Simulation summary

DFT (LDA) run on WSSe homobilayer with atomic sequence Se-W-S-S-W-Se from the bottom, on the sliding pathway from AbA BcB to AbA CaC, 1 GPa pressure applied perpendicular to the layers, first letter is the lowest site, anion sites in capitals (remark: the same calculation in r2SCAN+rVV10 missed its lab check) finished: width of a shear domain wall (Frenkel-Kontorova model) = 3.23 nm
DFT-PBEsol run on charge-compensated La-doped tetragonal HfO2 (P42/nmc) with La on 6.25% of cation sites and vacancies on 1.56% of O sites, on a (111) polar-phase template at +1% epitaxial strain, in its own energetically favored orientation, one Hf30La2O63 quasirandom configuration (remark: the same calculation in r2SCAN+rVV10 missed its lab check; the tetragonal cell is distorted, and is tetragonal only on average) finished: energy relative to the polar Pca21 film = 20.3 meV per formula unit
r2SCAN-D4//ωB97X-D3(BJ) run on gas-phase oxidative addition Ir(hfac)(CO) + HI -> IrH(hfac)I(CO) (hfac = hexafluoroacetylacetonate), hfac: hexafluoroacetylacetonate (remark: the same calculation in ωB97M-V missed its lab check on transition metals' reaction enthalpies) finished: reaction enthalpy at 298 K = -240.4 kJ/mol
rev-vdW-DF2 run on amorphous InGaZnO4 with 6.9 OH per nm², band of the O-H stretch of OH bonded to Ga and W (one mode per cell) at the reacting site after the step O-WF5* + H2O → O-WF4(OH)* + HF (earlier: WF6 binds at O-H and loses F as HF), 1.2 nm² cell (remark: not checked against measurements; one small patch, and a learned potential made the glass; the product may have lower forms) finished: infrared intensity (per cell, field normal to the surface) = 54 km/mol